DFT results

r2SCAN+rVV10 gives HfO₂ (Pbcn, SG 60) with indium at 12.5% of cation sites, charge neutrality being kept by oxygen vacancies at 3.12% of oxygen sites (0 GPa, Hf₂₈In₄O₆₂ quasirandom supercell, single configuration) an effective CN of In of 5.2, a mean bond distance of In to its bonded neighbours of 2.121 Å, an effective CN of Hf of 5.7, a mean bond distance of Hf to its bonded neighbours of 2.076 Å, an effective CN of O of 2.9 and a mean bond distance of O to its bonded neighbours of 2.082 Å.

r2SCAN+rVV10 predicts that Hf₀.₅Zr₀.₅O₂:In,Nb (12.5 and 12.5 cat%, respectively) in the monoclinic P21/c phase (0 GPa, Hf₁₂Zr₁₂In₄Nb₄O₆₄ quasirandom supercell, single configuration) has an effective CN of In of 6.5, a mean bond distance of In to its bonded neighbours of 2.184 Å, an effective CN of Hf of 6.7, a mean bond distance of Hf to its bonded neighbours of 2.128 Å, an effective CN of Zr of 6.7 and a mean bond distance of Zr to its bonded neighbours of 2.136 Å.